Calculated properties

Calculations on ordered GaTe0.25Se0.75 (#156) with PET-OMAD-S+D3(BJ) (machine-learned potential) (remark: without LO-TO splitting) yield a highest zone-center phonon frequency of 301 cm⁻¹. With GGA-PBEsol, we obtain for Co2GeS2Se (#4) (+2.4% biaxial strain parallel to (010)) an energy relative to the unstrained cell of 17.22 meV/atom and a mean in-plane stress, positive in tension of 7.967 GPa.